Computed values

With r²SCAN, from the optical spectrum, we obtain for hexagonal CaAlSi in No. 194 a plasma energy of the free electrons of 4.30 eV.
Calculations on cubic Ni4Zn3Ge5 in No. 215 (wavelength: 633, thickness: 10) with PBEsol, from the optical spectrum yield a plasma energy of the free electrons of 6.56 eV.
With PBEsol, from the optical spectrum, we obtain for NaIrO3 in Cmcm (wavelength: 633, thickness: 10) a plasma energy of the free electrons of 2.97 eV.
Calculations on tetragonal LuCoC in No. 131 with r²SCAN+rVV10, from the optical spectrum yield a plasma energy of the free electrons of 2.51 eV.